| Crystal | Space group | Method | Remark | Result |
|---|---|---|---|---|
| CuPtCrO6 (copper platinum chromium oxide) | P-31c | HSE06 | - | calculated bandgap energy 0.00 eV |
| KAcHfO4 | I4mm | r²SCAN shifted to the HSE06 gap | - | refractive index at 589 nm (E ⊥ c) 1.96; refractive index nc at 589 nm 1.97 |
| Li2CeAmMo4O16 | P-4 | r²SCAN+U | - | average volume per atom 13.0 A^3/atom |
| K2Ta3Cl9 (potassium tantalum chloride) | C2/m | r²SCAN+rVV10 | - | Vzz(K) 1.33 ×10²¹ V/m²; EFG asymmetry parameter η at the K site 0.99; abs(CQ) for K 1.94 MHz; highest-frequency K NQR line 1.11 MHz |
| IrPt3B2 (iridium platinum boride) | C2/m | r2SCAN | - | average partial charge on iridium by Bader partitioning -0.28 e; average partial charge on platinum by Bader partitioning -0.22 e; average partial charge on boron by Bader partitioning 0.47 e |
| Ba6SbP2I3 | C2/m | r²SCAN+rVV10 | - | ⟨V_Bader⟩(Ba) 30.6 Å^3; ⟨V_Bader⟩(Sb) 57.6 Å^3; ⟨V_Bader⟩(P) 45.2 Å^3; ⟨V_Bader⟩(I) 56.1 Å^3 |
| Ni2PdSe4 (nickel palladium selenide) | P-1 | r2SCAN | - | C11 140 GPa; C12 69.0 GPa; C13 63.8 GPa; C22 135 GPa; C23 60.7 GPa; C33 96.0 GPa |
| CaCo2Si3 (calcium cobalt silicide) | Cmcm | r2SCAN | - | (ρλ)_max (worst transport axis) 22.4 ×10⁻¹⁶ Ω m² |
| Sr3IrIn3Ge2 (strontium iridium indium germanide) | P-62m | r2SCAN | - | real dielectric function ε1(633 nm) 3.4; imaginary part of the dielectric constant at a wavelength of 633 nm 23 |
| Cs2TlVF6 (cesium thallium vanadium fluoride) | R-3m | r²SCAN+U | - | magnetic moment at the V site 1.55 μ_B |
| Li-Ni-Pt compound LiNiPt2 | Cmmm | r²SCAN+SOC | - | MCA constant 1.76 MJ/m³; magneto-crystalline anisotropy energy E_MCA 0.57 meV per magnetic atom |
| V4AuC3 (vanadium gold carbide) | P63/mmc | r2SCAN | - | average partial charge on vanadium by Bader partitioning 1.46 e; average partial charge on gold by Bader partitioning -0.80 e; average partial charge on carbon by Bader partitioning -1.69 e |
| Ho2Sn2O7 (holmium tin oxide) | Fd-3m | HSE06 | 4f levels left out | calculated bandgap energy 4.53 eV |
| Sc-Sn-Bi compound Sc2Sn3Bi | I41/amd | r2SCAN | - | abs(CQ) for Bi 373 MHz; highest-frequency Bi NQR line 62.2 MHz |
| Pd-Pt-Bi compound Pd5Pt6Bi | Immm | r2SCAN | - | imaginary dielectric function ε2 (interband only) at 0.5 eV 186; imaginary dielectric function ε2 (interband only) at 0.75 eV 86; imaginary dielectric function ε2 (interband only) at 1 eV 53; imaginary dielectric function ε2 (interband only) at 1.25 eV 42; imaginary dielectric function ε2 (interband only) at 1.5 eV 32; imaginary dielectric function ε2 (interband only) at 2 eV 22 |
| LiAt·H2O | Pmma | HSE06 | - | calculated bandgap energy 3.49 eV |